When a neutral Ga-on-Al antisite (next to 1 As and 3 Sb) in GaAl2As2Sb in P3m1 (24-atom cell, from the pure elements) is calculated with r²SCAN, the formation energy is 0.10 eV.
When a neutral O interstitial in W2S3Se in P3m1 (36-atom cell, from the pure elements) is calculated with PBE+D3(BJ), the formation energy is 0.89 eV.
We ran GGA-PBEsol on the neutral point defect V_Hf (site 1 of 2) in HfC in P6_3mc, hexagonal (32-atom supercell, C-rich conditions) (remark: doubtful: it includes the strain energy of another functional's geometry) and found that its formation energy is 8.32 eV.
When a neutral O vacancy (site 3 of 3) in CSi2O6 in C2 (36-atom cell, from the pure elements) is calculated with MACE-MPA-0+D3(BJ) (machine-learned potential), the formation energy is 5.26 eV.